Computed values

rutile TiO2 with 5 Ti replaced by Sn in a supercell of 8 formula units, single SQS, relaxed to zero stress by HSE06 on r2SCAN+rVV10 geometries (remark: not checked against measurements) => energy with respect to 0.375 rutile TiO2 + 0.625 rutile SnO2 79.2 meV per formula unit